crystal & system & functional & remark & ΔE$_{B}$(Zn 1s, initial state) with respect to the pristine-film Zn average [eV] & Zn 1s binding energy shift in the initial-state approximation, relative to the same atom without the defect [eV] \\
\hline
amorphous Ga-Zn oxide (Ga:Zn = 1:2) & Zn atom (bonded to 4 O; 3.67 Å from the defect) at an O vacancy holding one H (charge -1; as H on metal; the missing O was bonded to 3 Ga; nearest metals Ga at 1.5 Å, Ga at 1.9 Å, Ga at 2.0 Å, Zn at 2.5 Å and Zn at 3.4 Å) & r²SCAN & not checked against measurements; a learned potential made the glass; it may ionize in a larger cell; metals trap two of the electrons, and in HSE06 such forms are almost never as stable as charge +1; without the cell's charged background, about 0.2 eV higher per unit of positive charge; with the core hole its sign may differ & -0.26 & 0.08 \\
amorphous gallium-zinc oxide (1:1 Ga:Zn) & Zn atom (neighbours O at 1.95, 1.99 and 2.04 Å; H at 1.64 Å; nearest metal Zn at 2.84 Å; 1.64 Å from the defect) at interstitial H (charge -1; as H on metal; nearest metals Zn at 1.6 Å, Ga at 1.8 Å, Zn at 2.4 Å, Ga at 3.0 Å and Zn at 3.1 Å) & r²SCAN & not checked against measurements; a learned potential made the glass; usually not the lowest form at this charge; without the cell's charged background, about 0.2 eV higher per unit of positive charge; with the core hole its sign may differ & -0.01 & -0.17 \\